1. RuAl in Pm-3m, under a constant hydrostatic pressure of 8 GPa, in tension along [111], other stresses relaxed, stress and strain counted from the hydrostatic state: DFT (r2SCAN) (remark: run without spin, though a magnetic state lies lower at the highest stress; past the first instability in r2SCAN) true tensile stress at 30% strain 27.9 GPa
2. H:Si(001)-2×1, band of the Si-H stretch of SiH bonded to Ge and two Si (one mode per cell) at the reacting site after the step H* + H* → H2(g) (with one atom from each of two neighbouring top atoms that aren't dimerised (SiH-H and GeH-H); each site atom also has an outer H), simulation cell of 2.4 nm²: r²SCAN+rVV10 (remark: not checked against measurements; this method's intensities are noisy on Si and Ge, and weak ones by twofold or more; the product may have lower forms) IR intensity per cell with the field normal to the surface 18 km/mol
3. P2O5-SiO2 glass with an atomic ratio Si:P of 8:1 (model composition Si32P4O74), reaction Si-O + H2O → Si-OH + H-O of one molecule with one Si-O bond, one bond chosen as representative, 1.6 Å long, coordination 4 O at the attacked Si and 2 Si at the leaving O, angle at that O 161°: rev-vdW-DF2 on r²SCAN+rVV10 geometries (remark: barely checked against measurements; the glass is a bond-switching model; probably about 0.2 eV too low, to judge by coupled cluster on molecules) reaction barrier measured from the free molecule and the empty glass 1.34 eV, transition-state energy above the molecule's lowest state beside the bond 1.65 eV
4. substitutional Mo on one Al site 5.4 Å below the Al-terminated Al3Ti(110) surface: RPBE on rescaled rev-vdW-DF2 geometries (remark: the same calculation in rev-vdW-DF2 missed its lab check on pure metals) ΔE_sub (Mo from Mo(s), Al to Al(s)) 1.20 eV
5. 4H-SiC in P63mc, Al on Si's site next to O on C's site, 4H polytype, charge -1, C1 symmetry, local vibrational mode: the only one, mainly a stretch of Si-O, in a phonon gap: HSE06 at r²SCAN's lattice (remark: its lab check passed, but had no case like this; the structure may be metastable in r2SCAN) vibrational frequency in the harmonic approximation 725 cm^-1
6. alpha-quartz SiO2 in P3221, Cu on Si's site: r²SCAN with HSE06 band edges (remark: less sure for a partly filled d or f shell; the host's gap may be too narrow; this method missed its lab check) (0/−) thermodynamic transition level above the valence band edge 2.51 eV, (0/−) thermodynamic transition level below the conduction band edge 5.28 eV
7. wurtzite GaN, Pt_Ga, charge-state-specific ground-state geometry: hybrid DFT (HSE06) (remark: not checked against measurements) formation enthalpy change ΔHf of the defect (q = +1, EF = E_VBM) at -1.5% hydrostatic volumetric strain 100 meV, formation enthalpy change ΔHf of the defect (q = +1, EF = E_VBM) at +1.5% hydrostatic volumetric strain -96 meV, formation energy at -2% (001) biaxial strain relative to the unstrained crystal, charge state +1, Fermi level at the valence band maximum 264 meV, formation energy at +2% (001) biaxial strain relative to the unstrained crystal, charge state +1, Fermi level at the valence band maximum -266 meV, change in defect formation energy at -1% strain under uniaxial stress along [100] for charge state +1, most favorable orientation, Fermi level at the VBM 89 meV, change in defect formation energy at +1% strain under uniaxial stress along [100] for charge state +1, most favorable orientation, Fermi level at the VBM -47 meV
8. aqueous conversion of [Zr(H3SiO4)2(OH)2(H2O)3] (pentagonal bipyramidal, singlet, ligand bound by 2 O, protonated at O ×6) to [Zr(H3SiO4)2(OH)2(H2O)] (trigonal bipyramidal, singlet, ligand bound by 2 O, protonated at O ×6), balanced by liquid water; ligand, in any protonation state: silicate: ωB97M-V/SMD//B3LYP-D4 with no outer waters (remark: not checked against measurements) standard Gibbs energy change at 25 °C -3.4 kJ mol⁻¹
9. one Ar atom on free-standing graphene with a single C vacancy, in its physisorption well: RPBE-D3(0) on r²SCAN+rVV10 geometries total spin magnetic moment 1.96 μ_B
10. clean C54-TiSi2(001), Cl atom (bonded to Al, and to Ti of the surface; one of 3 alike) of intact adsorbed AlCl3, coverage 0.64 × 10¹⁴ cm⁻²: r²SCAN on r²SCAN+rVV10 geometries (remark: the thin slab distorts; the surface is metastable, as it has a lower form; at best metastable, as a reacted form is lower; a bond of the surface opens) initial-state Bader charge of Cl (no core hole) -0.77 e, atoms-in-molecules (AIM) charge on Cl with the core vacancy present and its charge counted -0.09 e, Bader electron gain ΔN of the adsorbate in response to core ionization (overestimates the transferred charge) 0.47, peak-to-peak variation of the initial-state chlorine 2p3/2 shift among like atoms 0.15 eV
11. polar dissociation of an isolated La(OH)2 molecule to La(OH)⁺ and OH⁻ by electron impact: PBE0-D3(BJ)//ωB97X-D3(BJ) (remark: not checked against measurements) thermochemical threshold at 0 K 8.86 eV
12. gas-phase dipolar dissociation e⁻ + AlF3(CO) → AlF3⁻ + CO⁺ + e⁻: B2GP-PLYP-D3(BJ)//ωB97X-D3(BJ) (remark: not checked against measurements) thermochemical threshold at 0 K 13.72 eV
13. dissociative attachment process e + CrO2H2 → H + CrO2H⁻ in the gas phase: r²SCAN-D4//ωB97X-D3(BJ) (remark: not checked against measurements; the double hybrid and the other functionals disagree) thermochemical threshold at 0 K -0.45 eV
14. CH2N(C)CH2 dissociation into CH2NC and CH2 on the Ni-terminated (100) surface of δ-Ni2Si (lattice axes b < a < c): r²SCAN+rVV10//rev-vdW-DF2 (remark: the same calculation in rev-vdW-DF2 missed its lab check) energy barrier for the surface reaction from the adsorbed initial state 1.25 eV
15. titanium-doped Hf0.5Zr0.5O2, monoclinic P21/c polymorph, 6.25% cation-site doping, in-plane lattice fixed to the polar phase's (001) plane at +1% biaxial strain, most stable orientation of this phase, one Hf15Zr15Ti2O64 special quasirandom structure: r²SCAN+rVV10 ECN of Ti 5.8, average bond length of Ti 2.020 Å, ECN of Hf 6.8, average bond length of Hf 2.135 Å, ECN of Zr 6.7, average bond length of Zr 2.146 Å
16. vacuum-separated HfO2 (111) slab containing 5 cation layers and constructed from the monoclinic structure (space group P21/c), 49 Å² surface cell, 1 H2O added to each of the top and bottom faces: r²SCAN+rVV10 (remark: not checked against measurements) layer-averaged cation Bader charge (cation layer 1 from the surface, mean of top and bottom) 2.64 e, layer-averaged cation Bader charge (cation layer 2 from the surface, mean of top and bottom) 2.65 e, layer-averaged cation Bader charge (cation layer 3 from the surface, mean of top and bottom) 2.65 e